LuCs3I6 (C2); r²SCAN+rVV10; formation energy -1.64 eV per atom
AgMgLa (P-62m); r²SCAN; formation energy -0.27 eV per atom
CuAsTe (Pnma); r²SCAN+rVV10; formation energy -0.05 eV per atom
WS2 (R3m); HSE06+D3; theoretical least direct gap 2.50 eV; theoretical band gap with spin-orbit coupling 1.18 eV; density 8.21 g/cm³; energy above competing phases -910 meV/atom [lab value: smallest direct gap 2.06 eV (3R, 77 K, A exciton transition energy, exciton binding not added), optical gap 2.07 eV (3R), density 7.73 g/cm³ (3R)]